Task: estimate the SCAN+rVV10 result for CaF2 [Fm-3m] (+3% biaxial strain in the (110) plane).
Answer: m$_e$* 0.56 m0

Task: estimate the r²SCAN result for UIrSn2 [Immm].
Answer: DOS within ~0.4 eV of E$_F$ 0.707 states/eV per atom, spin polarization near the Fermi level 48.43 % and largest local magnetic moment (spin contribution) 2.696 Bohr magnetons